First-principles data

crystal  symmetry  case  theory  frequency of the lowest Γ-point optical mode (negative values denote imaginary frequencies) [1/cm]
cubic krypton  Pm-3n  at 1.5 GPa  DFT-LDA  22.98
InAlCl6  C2  +0.5% biaxial strain in the (001) plane  r2SCAN+D3(BJ)  83.77